| formula | space group | theory | remark | magnetic moment [μB/atom] |
|---|---|---|---|---|
| YGa3 | Pm-3m | DFT (r2SCAN) | - | 0.00 |
| monoclinic Bi2Po3 | No. 12 | r²SCAN+D4 | - | 0.00 |
| rhombohedral sodium lanthanum oxide (NaLaO2) | No. 166 | DFT (r2SCAN) | - | 0.00 |
| BaCuTeF | P4/nmm | DFT (r2SCAN) | - | 0.00 |
| monoclinic SrLaCuGaO5 | No. 8 | DFT (r2SCAN) | - | 0.00 |
| orthorhombic Cu2HgO4 | No. 57 | DFT (r2SCAN) | - | 0.00 |
| ilmenite-type calcium tin oxide | - | hybrid DFT (HSE06) | - | 0.00 |
| CuAl3Si2O10 | Pca21 | DFT (r2SCAN) | - | 0.00 |
| monoclinic Cs2GeTe3 | No. 12 | r²SCAN+rVV10 | - | 0.00 |
| cubic CaNi7Pt48Zn7Sn | No. 216 | DFT (r2SCAN) | the magnetic order is undecided | 0.19 |
| Mn2P | Pnma | DFT (r2SCAN) | the magnetic order is undecided | 1.70 |
| hexagonal Fe2Te | No. 193 | DFT (r2SCAN) | - | 0.00 |
| cubic Mg16HfSi7O32 | No. 215 | r²SCAN0 | - | 0.00 |
| tetragonal Co2Ni2Pt5 | No. 139 | DFT (r2SCAN) | - | 0.87 |
| cubic CaCd3S4 | No. 221 | DFT (r2SCAN) | - | 0.00 |
| orthorhombic Y2MgTe4 | No. 62 | r²SCAN+rVV10 | - | 0.00 |
| TiNiPd2 | P4/mmm | DFT (r2SCAN) | - | 0.00 |
| orthorhombic Zr2Cu2GeSi | No. 63 | DFT (r2SCAN) | - | 0.00 |
| monoclinic KCr3Ir2S8 | No. 12 | DFT (r2SCAN) | the magnetic order is undecided | 0.64 |
| tetragonal Ta19C20 | No. 87 | DFT (r2SCAN) | - | 0.00 |
| orthorhombic Cu3TaTe2Se2 | No. 35 | HSEsol | - | 0.00 |
| hexagonal CaLaCu4 | No. 191 | DFT (r2SCAN) | - | 0.00 |
| tetragonal LiHfPd2 | No. 139 | DFT (r2SCAN) | - | 0.00 |
| Cu15Sb4SiTe20 | I-4 | DFT (r2SCAN) | - | 0.00 |